Calculated properties

Within HSE06 hybrid DFT, Pca2₁ ZrO2 with Y on 6.25% and W on 3.12% of the cation sites (mechanically free, single Zr29Y2WO64 SQS, monodomain, long axis as 1, polarization as 3, sign of P taken from the fluorite reference) (remark: not checked against measurements) is found to have an elastic constant C11 of 311 GPa, an elastic constant C22 of 382 GPa, an elastic constant C33 of 380 GPa, an elastic constant C23 of 122 GPa, an elastic constant C13 of 87 GPa and an elastic constant C12 of 115 GPa.
polar orthorhombic (Pca2_1) ZrO2, La on 6.25% of cation sites, Sc on 6.25% of cation sites, compensating O vacancies on 3.12% of O sites (mechanically free, single Zr28La2Sc2O62 SQS, monodomain, long axis as 1, polarization as 3, sign of P taken from the fluorite reference) was studied in DFT (PBEsol) (remark: not checked against measurements; a more distorted form of the stress-free polar phase is lower), where its elastic constant C11 equals 322 GPa, its elastic constant C22 equals 339 GPa, its elastic constant C33 equals 346 GPa, its elastic constant C23 equals 123 GPa, its elastic constant C13 equals 112 GPa and its elastic constant C12 equals 134 GPa.
Sc,H-codoped polar orthorhombic Hf0.5Zr0.5O2 (Pca2₁) with Sc on 3.12% of cation sites and H on 1.56% of anion sites (mechanically free, single Zr16Hf15ScO63H SQS, monodomain, long axis as 1, polarization as 3, sign of P taken from the fluorite reference) was studied in DFT (PBEsol) (remark: not checked against measurements), where its elastic constant C11 equals 376 GPa, its elastic constant C22 equals 382 GPa, its elastic constant C33 equals 375 GPa, its elastic constant C23 equals 128 GPa, its elastic constant C13 equals 115 GPa and its elastic constant C12 equals 148 GPa.
Pca2₁ ZrO2 with Ca on 6.25% and Mo on 6.25% of the cation sites (mechanically free, single Zr28Ca2Mo2O64 SQS, monodomain, long axis as 1, polarization as 3, sign of P taken from the fluorite reference) was studied in r2SCAN meta-GGA (remark: not checked against measurements), where its elastic constant C11 equals 255 GPa, its elastic constant C22 equals 338 GPa, its elastic constant C33 equals 343 GPa, its elastic constant C23 equals 103 GPa, its elastic constant C13 equals 65 GPa and its elastic constant C12 equals 86 GPa.